First-principles data

* BeO in P42/mnm, tetragonal: r2SCAN+rVV10 energy of formation -3.00 eV/atom; vs measured: BeO (bromellite, P63mc): formation enthalpy = -609.4 kJ/mol (298.15 K)
* SmPt2B2C in I4mm, tetragonal: r2SCAN energy of formation -0.23 eV/atom
* EuYAl4 in F-43m, cubic: r2SCAN energy of formation -0.50 eV/atom
* ilmenite-type MgSnO3 in R-3, rhombohedral: r2SCAN energy of formation -2.31 eV/atom
* TlMgCl3 in Pnma, orthorhombic: r2SCAN energy of formation -1.78 eV/atom
* BaSbF5 in Pbcm, orthorhombic: r2SCAN+rVV10 energy of formation -3.31 eV/atom
* KSiBO4 in P63, hexagonal: r2SCAN energy of formation -2.72 eV/atom
* Sm2Bi4O9 in P2, monoclinic: r2SCAN energy of formation -2.07 eV/atom